1. non-crystalline Ga-Zn oxide of metal composition Ga:Zn = 1:2, O atom (of a hydroxyl; neighbours Ga at 1.85 Å (which has 4 O), Zn at 2.00 Å (4 O), Zn at 2.32 Å (5 O); H at 1.002 Å; 1.0 Å from the defect) at interstitial H (charge +1; as a hydroxyl; nearest metals Zn at 2.2 Å, Ga at 2.5 Å, Zn at 2.5 Å, Zn at 2.9 Å and Ga at 3.0 Å), spectral broadening 1 eV, measured ZnO peak used as the energy calibration standard: r2SCAN with half a core hole (remark: such values missed their lab check; a learned potential made the glass) oxygen K-edge photoabsorption onset (defined by σ reaching 0.25 Mb) 534.05 eV, center of mass of the O K-edge XAS spectrum between 528 and 548 eV 540.65 eV, location of the 1st of 2 maxima in the O K-edge absorption cross-section 539.3 eV, energy of the 2nd of 2 peaks in the O K-edge XANES 541.1 eV
2. InGaZnO4 in a low-density amorphous state at 5.24 g/cm³, O atom (neighbours In at 1.97 Å (which has 4 O), Zn at 2.01 Å (4 O), In at 2.07 Å (5 O)), defect-free, melt-quenched sample 7, broadened by 1 eV, energy scale aligned to the experimental peak of ZnO: LAK with a full core hole on r2SCAN geometries (remark: such values missed their lab check; a learned potential made the glass) oxygen K-edge photoabsorption onset (defined by σ reaching 0.25 Mb) 530.71 eV, center of mass of the O K-edge XAS spectrum between 528 and 548 eV 538.55 eV, location of the 1st of 4 maxima in the O K-edge absorption cross-section 532.3 eV, energy of the 2nd of 4 peaks in the O K-edge XANES 535.4 eV, O K-edge XAS peak energy E_peak (3rd of 4) 537.8 eV, photon energy of the 4th of 4 absorption maxima at the oxygen K edge 546.8 eV
3. non-crystalline Ga-Zn oxide of metal composition Ga:Zn = 1:1, O atom (neighbours Ga at 1.81 Å (which has 4 O), Zn at 1.91 Å (4 O), Zn at 1.91 Å (4 O)), defect-free, melt-quenched sample 6, broadened by 1 eV, energy scale aligned to the experimental peak of ZnO: r2SCAN with half a core hole (remark: such values missed their lab check; a learned potential made the glass) oxygen K-edge photoabsorption onset (defined by σ reaching 0.25 Mb) 532.23 eV, center of mass of the O K-edge XAS spectrum between 528 and 548 eV 539.17 eV, location of the 1st of 4 maxima in the O K-edge absorption cross-section 534.8 eV, energy of the 2nd of 4 peaks in the O K-edge XANES 536.8 eV, O K-edge XAS peak energy E_peak (3rd of 4) 538.7 eV, photon energy of the 4th of 4 absorption maxima at the oxygen K edge 544.5 eV
4. non-crystalline In-Ga oxide of metal composition In:Ga = 1:2, mean spectrum of 8 random O atoms, defect-free, melt-quenched sample 4, broadened by 1 eV, energy scale aligned to the experimental peak of ZnO: LAK with a full core hole on r2SCAN geometries (remark: such values missed their lab check; a learned potential made the glass) oxygen K-edge photoabsorption onset (defined by σ reaching 0.25 Mb) 532.24 eV, center of mass of the O K-edge XAS spectrum between 528 and 548 eV 538.60 eV, energy of the sole O K-edge XANES peak 533.9 eV